Calculated properties

Task: estimate the r2SCAN meta-GGA result for the (107) face of Ca3Ni4Si4 [#71] (treated as non-magnetic).
Answer: specific surface energy 1.16 J/m^2

Q: What does r2SCAN meta-GGA give for the (001) face of Ca4Zr3O10 [#61]?
A: The specific surface energy is 0.97 J/m^2.

Q: What does r2SCAN meta-GGA give for the (100) surface of Sc5HfC4 [C2/m]?
A: The specific surface energy is 1.10 J/m^2.

Q: What does r2SCAN meta-GGA give for the (110) face of TiW5 [#65]?
A: The specific surface energy is 3.53 J/m^2.

Task: estimate the r2SCAN meta-GGA result for the (111) face of alpha-diniobium carbide [#62].
Answer: specific surface energy 2.91 J/m^2

Q: What does r2SCAN meta-GGA give for the (02-21) surface of K4MnCl6 [R-3c]?
A: The specific surface energy is 0.24 J/m^2.

Task: estimate the r2SCAN+rVV10 result for the (0001) face of BaPb2Bi2 [#166].
Answer: specific surface energy 0.28 J/m^2

Task: estimate the r2SCAN meta-GGA result for the (010) face of W3B [#63].
Answer: specific surface energy 3.09 J/m^2

Q: What does r2SCAN meta-GGA give for the (10-14) face of RbScTe2 [#166]?
A: The specific surface energy is 0.24 J/m^2.

Q: What does r2SCAN+rVV10 give for the (010) surface of Mg3SeS2 [Cc]?
A: The specific surface energy is 0.70 J/m^2.

Task: estimate the r2SCAN meta-GGA result for the (110) face of YCu4Si2 [#136].
Answer: specific surface energy 1.60 J/m^2

Task: estimate the r2SCAN+rVV10 result for the (01-18) surface of InAsTe3 [R3m].
Answer: specific surface energy 0.33 J/m^2

Task: estimate the r2SCAN+rVV10 result for the (122) surface of Bi3TaO7 [P-1].
Answer: specific surface energy 0.75 J/m^2

Q: What does r2SCAN meta-GGA give for the (010) surface of AuGe4 [Ccce] (another cut)?
A: The specific surface energy is 0.59 J/m^2.

Q: What does r2SCAN meta-GGA give for the (11-20) surface of Rb3NaCr2O8 [P-3m1] (no spin)?
A: The specific surface energy is 0.31 J/m^2.

Q: What does r2SCAN meta-GGA give for the (010) face of Zr2Al3 [#43]?
A: The specific surface energy is 2.07 J/m^2.